Formula	Space group	Theory	Result
Co$_7$Cr	P$\bar{6}$m2	r2SCAN meta-GGA	number of 3d electrons per chromium atom in filled states 5.0; occupied Cr 3d band center relative to the Fermi level -3.03 eV; number of 3d electrons per cobalt atom in filled states 7.8; occupied Co 3d band center relative to the Fermi level -2.68 eV
CaCu$_4$Sr	Immm	r2SCAN meta-GGA	number of 3d electrons per copper atom in filled states 9.9; occupied Cu 3d band center relative to the Fermi level -2.98 eV
Br$_6$KNiRh	P312	r²SCAN+U+rVV10	number of 4p electrons per bromine atom in filled states 5.4; bromine 4p band centre (filled states only, valence band top at zero) -2.26 eV
As$_2$NiPd$_3$	Ibam	r2SCAN meta-GGA	number of 4p electrons per arsenic atom in filled states 3.5; occupied As 4p band center relative to the Fermi level -4.98 eV
As$_4$SiSr$_4$	P$\bar{4}$3n	r²SCAN+rVV10	number of 3p electrons per silicon atom in filled states 2.6; number of 4s electrons per arsenic atom in filled states 1.7; arsenic 4s band centre (filled states only, valence band top at zero) -9.65 eV; number of 4p electrons per arsenic atom in filled states 4.6; arsenic 4p band centre (filled states only, valence band top at zero) -1.44 eV
Ag$_2$Cs$_2$F$_7$K	I4/mmm	r2SCAN meta-GGA	number of 2p electrons per fluorine atom in filled states 5.7; occupied F 2p band center relative to the Fermi level -3.49 eV
Mn$_2$Np	Fd$\bar{3}$m	r2SCAN meta-GGA	number of 6d electrons per neptunium atom in filled states 3.0; occupied Np 6d band center relative to the Fermi level -2.21 eV; number of 5f electrons per neptunium atom in filled states 4.2; occupied Np 5f band center relative to the Fermi level -0.77 eV; number of 3d electrons per manganese atom in filled states 5.7; occupied Mn 3d band center relative to the Fermi level -2.29 eV
Ge$_2$O$_8$PaRb$_3$	P$\bar{3}$m1	r2SCAN meta-GGA	number of 4p electrons per rubidium atom in filled states 6.0; rubidium 4p band centre (filled states only, valence band top at zero) -9.47 eV; number of 6d electrons per protactinium atom in filled states 1.7; protactinium 6d band centre (filled states only, valence band top at zero) -3.59 eV; number of 5f electrons per protactinium atom in filled states 1.5; protactinium 5f band centre (filled states only, valence band top at zero) -2.55 eV
Ge$_6$HfMn$_4$	Fmm2	r2SCAN meta-GGA	number of 4p electrons per germanium atom in filled states 2.8; occupied Ge 4p band center relative to the Fermi level -3.66 eV
Cs$_3$O	P6$_3$/mcm	r²SCAN+rVV10	number of 5p electrons per cesium atom in filled states 5.9; occupied Cs 5p band center relative to the Fermi level -10.19 eV; number of 2p electrons per oxygen atom in filled states 5.4; occupied O 2p band center relative to the Fermi level -1.83 eV
CeFeI6	P-31m	r²SCAN+U+rVV10	number of 5d electrons per cerium atom in filled states 2.2; number of 4f electrons per cerium atom in filled states 1.1; cerium 4f band centre (filled states only, valence band top at zero) -0.79 eV; number of 3d electrons per iron atom in filled states 6.3; iron 3d band centre (filled states only, valence band top at zero) -4.28 eV; number of 5p electrons per iodine atom in filled states 5.2
C$_{13}$H$_{16}$N$_4$OS	P$\bar{1}$	r²SCAN+rVV10	number of 2p electrons per carbon atom in filled states 2.7; carbon 2p band centre (filled states only, valence band top at zero) -5.24 eV; number of 1s electrons per hydrogen atom in filled states 0.6; hydrogen 1s band centre (filled states only, valence band top at zero) -5.69 eV; number of 2p electrons per oxygen atom in filled states 4.6; oxygen 2p band centre (filled states only, valence band top at zero) -5.27 eV
SrMgPd2Ga2	P-3m1	r2SCAN meta-GGA	number of 4d electrons per palladium atom in filled states 9.4; occupied Pd 4d band center relative to the Fermi level -3.33 eV; number of 4s electrons per gallium atom in filled states 1.5; occupied Ga 4s band center relative to the Fermi level -6.32 eV; number of 4p electrons per gallium atom in filled states 2.6; occupied Ga 4p band center relative to the Fermi level -2.44 eV
In$_3$Y$_4$Zn	P4/mmm	r2SCAN meta-GGA	number of 4d electrons per yttrium atom in filled states 2.2; occupied Y 4d band center relative to the Fermi level -1.89 eV; number of 3d electrons per zinc atom in filled states 9.9; occupied Zn 3d band center relative to the Fermi level -7.28 eV; number of 5s electrons per indium atom in filled states 1.2; occupied In 5s band center relative to the Fermi level -5.84 eV
Al$_2$Cu$_8$Ga	C2/m	r2SCAN meta-GGA	number of 3p electrons per aluminum atom in filled states 2.7; occupied Al 3p band center relative to the Fermi level -4.26 eV
Cu$_2$La	I4$_1$/amd	r2SCAN meta-GGA	number of 5d electrons per lanthanum atom in filled states 2.3; occupied La 5d band center relative to the Fermi level -2.26 eV; number of 4f electrons per lanthanum atom in filled states 0.2; occupied La 4f band center relative to the Fermi level -1.93 eV; number of 3d electrons per copper atom in filled states 9.7; occupied Cu 3d band center relative to the Fermi level -3.25 eV
Cr$_4$Si$_7$Ti$_4$	I4/mmm	r2SCAN meta-GGA	number of 3d electrons per titanium atom in filled states 3.0; occupied Ti 3d band center relative to the Fermi level -2.04 eV; number of 3d electrons per chromium atom in filled states 5.3; occupied Cr 3d band center relative to the Fermi level -2.45 eV; number of 3p electrons per silicon atom in filled states 2.9; occupied Si 3p band center relative to the Fermi level -3.69 eV
Ti2V5Mo4	C2/m	r2SCAN meta-GGA	number of 3d electrons per titanium atom in filled states 2.9; occupied Ti 3d band center relative to the Fermi level -1.44 eV; number of 3d electrons per vanadium atom in filled states 3.9; occupied V 3d band center relative to the Fermi level -1.46 eV; number of 4d electrons per molybdenum atom in filled states 5.5; occupied Mo 4d band center relative to the Fermi level -2.02 eV
PtTe$_5$	Cmmm	r²SCAN+rVV10	number of 5d electrons per platinum atom in filled states 8.9; occupied Pt 5d band center relative to the Fermi level -3.64 eV; number of 5s electrons per tellurium atom in filled states 1.9; occupied Te 5s band center relative to the Fermi level -11.64 eV; number of 5p electrons per tellurium atom in filled states 4.0; occupied Te 5p band center relative to the Fermi level -3.51 eV
IrLa$_6$Ru	R$\bar{3}$	r2SCAN meta-GGA	number of 5d electrons per iridium atom in filled states 7.9; occupied Ir 5d band center relative to the Fermi level -3.09 eV
Pb2GdSbO6	C2/m	r2SCAN meta-GGA	number of 4f electrons per gadolinium atom in filled states 7.1; gadolinium 4f band centre (filled states only, valence band top at zero) -2.41 eV; number of 5s electrons per antimony atom in filled states 0.7; antimony 5s band centre (filled states only, valence band top at zero) -7.80 eV; number of 5p electrons per antimony atom in filled states 1.1; antimony 5p band centre (filled states only, valence band top at zero) -4.56 eV
CrMg$_3$N$_3$	Cmcm	r2SCAN meta-GGA	number of 3d electrons per chromium atom in filled states 4.6; chromium 3d band centre (filled states only, valence band top at zero) -3.04 eV; number of 2p electrons per nitrogen atom in filled states 4.6; nitrogen 2p band centre (filled states only, valence band top at zero) -3.86 eV
RbCaH3	Pm-3m	r2SCAN meta-GGA	number of 4p electrons per rubidium atom in filled states 6.0; rubidium 4p band centre (filled states only, valence band top at zero) -9.69 eV; number of 1s electrons per hydrogen atom in filled states 1.6; hydrogen 1s band centre (filled states only, valence band top at zero) -0.40 eV
La$_3$O$_7$Os	Cmcm	r2SCAN meta-GGA	number of 2p electrons per oxygen atom in filled states 4.8; oxygen 2p band centre (filled states only, valence band top at zero) -3.00 eV